Computed values

Formula  Space group  Method  Average Ti-site bond length (10 nearest neighbors) [Å]
WTi$_2$Ge$_2$Si$_4$  C2/m  r2SCAN  2.699